Calculated properties

InGa2AlSbAs3 (Cm) by r²SCAN => CBM effective mass 0.06 mₑ
BaFe2P2O8 (P-1), (100) surface, 4.0 Å film by PBE => largest atomic spin magnetic moment 3.481 μB
HfSiS (P4/nmm), (100) surface, 8.8 Å film by PBEsol => mean nearest-neighbour (NN) spacing 2.543 Å, film thickness (nucleus to nucleus) 7.217 Å, shortest interatomic contact 2.478 Å
PAsO4 (Pnma), Si_P center, site fraction 1/8 by r²SCAN+D3(BJ) => ΔE_sub 0.93 eV
TaMoN2 (P3m1), W_Mo center (site 2 of 2), site fraction 1/8 by PBE => DOS within ~0.4 eV of E_F 0.312 states/eV per atom
(010)-oriented Hf2TiN3 surface (Immm), 4.5-Å-thick slab by PBE => DOS within ~0.2 eV of E_F 0.562 states/eV per atom
CuO, (101) film, about 8 Å thick, with Se for the outermost O by AM05 => workfunction 4.97 eV
InGa3Se2S2 (P3m1), Cl_S center (next to 3 In), site fraction 1/8 by PBE+D3(BJ) => lattice parameter a 3.747 Å, cell length c 15.95 Å, avg. dopant–NN distance (3 neighbors) 2.725 Å, relative change in volume per atom 0.271 %
RbW2O6 (Fd-3m) by LDA => DOS within ~0.4 eV of E_F 0.503 states/eV per atom
HfZr2TiO8 (I-4) by HSE06 => calculated E_gap 5.12 eV
(001)-oriented tetragonal rutile vanadium(IV) oxide surface, 7.0-Å-thick slab by PBEsol => mean nearest-neighbour (NN) spacing 1.822 Å, film thickness (nucleus to nucleus) 5.596 Å, shortest interatomic contact 1.760 Å
(100)-oriented Cr3Fe2 surface (C2/m), 11.4-Å-thick slab by LDA => mean nearest-neighbour (NN) spacing 2.257 Å, film thickness (nucleus to nucleus) 9.808 Å, shortest interatomic contact 2.147 Å
(010)-oriented CoFe surface (Cmme), 7.9-Å-thick slab by r²SCAN => workfunction 4.90 eV
Sc3In2N5, film, in (100) orientation,, approximately 9 Å thick, {211} in cubic notation, with aluminum replacing the outermost scandium by PW91 => IP 4.65 eV
In2SeS (R3m), sheet, 3 layers by PBE0@PBE => calculated minimum vertical band gap 2.134 eV
(11-20)-oriented LaY2LuO6 surface (P3m1), 3.7-Å-thick slab by HSE06@PBE => calculated E_gap 4.34 eV
cubic disilver oxide, P_O center, site fraction 1/8 by LAK (remark: doubtful: it includes the strain energy of another functional's geometry) => ΔE_sub 2.06 eV
Zr2TaC2N (I4/mmm), H_i^× center, 30-atom simulation cell by MS2 => DOS within ~0.4 eV of E_F 0.258 states/eV per atom
(110)-oriented thortveitite-type magnesium diarsenate surface, 5.1-Å-thick slab by PBEsol => surface energy σ 0.67 J m-2
TiTaCoAl3 (Amm2) by r²SCAN => volume 14.7 A^3/atom
In5GaSe6 (Cm) by PBE+D3(BJ) => formation enthalpy -0.49 eV atom⁻¹
Mo3VS7Se (Cm), Vac_S^× center (site 4 of 7), 24-atom supercell, referenced to the pure elements by PET-OMat-S (machine-learned potential) (remark: doubtful: it includes the strain energy of another functional's geometry) => formation energy 2.79 eV
(10-10)-oriented VMoN2 surface (P-3m1), 4.8-Å-thick slab by r²SCAN (remark: doubtful: it includes the strain energy of another functional's geometry) => surface energy σ 2.23 J m-2
(010)-oriented lead zirconate titanate 50/50 surface (Amm2), 16.0-Å-thick slab by PBEsol => electron affinity 3.10 eV
germanium(II) iodide (R-3m), 2D form, 3 ML by LDA => IP 5.74 eV
Ge3Si3N8 (R3), V_N^× center (next to 3 Ge), 28-atom simulation cell by PBEsol => net spin magnetization integrated over the cell 0.926 μB, largest atomic spin magnetic moment 0.113 μB
Ti6CN5 (P2/m), V_Ti^× center (site 3 of 4), 24-atom supercell, referenced to the pure elements by PBEsol => formation energy 5.12 eV
BiSbTe3 (P2/m) by PBE+D3(BJ) => K_0 38 GPa
(001)-oriented SiSn surface (Pmma), H-capped slab of thickness 6.0 Å by PBEsol => IP 5.02 eV
Mg5Hg3 (P6_3/mcm), Hg_Mg^× center (8-fold site), Hg-rich limit, 32-atom supercell by SevenNet-0 (machine-learned potential) => formation energy 0.14 eV
Li4RhH4 (I4/m), Ni_Rh center, site fraction 1/4 by PBE => DOS within ~0.4 eV of E_F 0.142 states/eV per atom
zinc metasilicate (Imm2) by PBEsol0 => calculated widest gap in the density of states around E_F 5.186 eV, calculated HOMO-LUMO gap 5.186 eV